{"compound": "LiLaSbH", "space_group": "P4/nmm", "method": "hybrid DFT (HSE06)", "calculated band gap [eV]": 0.4}
{"compound": "MgRh2Ga3", "space_group": "Cmmm", "method": "DFT (r2SCAN)", "volume-normalised absorption cross-section of a small spherical particle in water over 400–700 nm [μm²/μm³]": 29, "volume-normalised absorption cross-section of a small spherical particle in water over 700–1350 nm [μm²/μm³]": 7.7}
{"compound": "fluorite-type plutonium dihydride", "method": "DFT (r2SCAN)", "dip position in the reflection spectrum [nm]": 490, "dip reflectivity R_dip [%]": 23}
{"compound": "ZrNiZn11", "space_group": "C2/m", "method": "DFT (r2SCAN)", "calculated band gap [eV]": 0.0}